Calculated properties

## Al2 N6 Sc3 Y1 in Cm, no. 8
DFT-LDA results
calculated largest energy gap near the Fermi level: 0.329 eV
calculated energy gap between occupied and unoccupied states: 0.329 eV

## Ba2Y2Ge2O in I4/mmm, (100) surface, 4.6 Å film
HISS results
remark: doubtful: it includes the strain energy of another functional's geometry
surface energy γ: 0.80 J m⁻²

## Cl1 I1 Pb1 in P3m1, no. 156
r2SCAN+rVV10 results
a-axis length: 4.465 angstrom
c: 6.291 angstrom
mass per unit volume: 5.650 g/cc
mean nearest-neighbour (NN) spacing: 3.026 angstrom
mean spacing of neighbouring layers: 6.291 angstrom

## cadmium germanium nitride (CdGeN2) in Pna21, no. 33
HSEsol+SOC results
calculated band gap: 2.24 eV

## Ca1 Ge3 Rh6 Sb1 in P-6m2, no. 187
optB88-vdW results
density of electronic states g(E) within roughly 0.4 eV on either side of the Fermi level: 0.410 states/eV per atom

## antimony phosphide (SbP) in P-1, no. 2, neutral oxygen in an interstitial position (O_i), 36-atom cell, Sb-rich growth conditions
DFT-LDA results
E_form: -1.11 eV

## Nb2 Ru3 Ti1(110) in P4/mmm, no. 123, film 4.3 angstroms in thickness
PET-MAD-S 1.6 (machine-learned potential) results
surface energy γ: 2.22 J m⁻²

## YbPdPt4 in Cmmm
r2SCAN meta-GGA results
mass per unit volume: 16.43 g/cc
mean nearest-neighbour (NN) spacing: 2.721 angstrom
a-axis length: 5.315 angstrom
length of lattice vector b: 9.168 angstrom
c: 4.397 angstrom
mean separation ⟨d⟩ between platinum and its 6 closest neighbors: 2.670 angstrom

## MgPb2SnSe4 in C2/m, (010) surface, 8.3 Å film
HSE06 hybrid DFT results
calculated min. direct gap: 1.831 eV

## ordered Ba0.5Ca0.5As in P-6m2, no. 187
r2SCAN meta-GGA results
Hill shear modulus: 25.62 GPa
VRH Young's modulus: 63.97 GPa
C11: 75.89 GPa
C12: 32.01 GPa
C13: 21.12 GPa
C33: 80.92 GPa

## Mo2 Nb1 Ti1(110) in Fm-3m, no. 225, film 8.9 angstroms in thickness
MS-PBEl results
work function: 4.39 eV

## Ca5 Ge3 in I4/mcm, no. 140, silicon dopant on a germanium site (Si_Ge) (8-fold site), 1 in every 12 substituted
PET-MAD-S 1.6 (machine-learned potential) results
substitution energy E_sub: 0.58 eV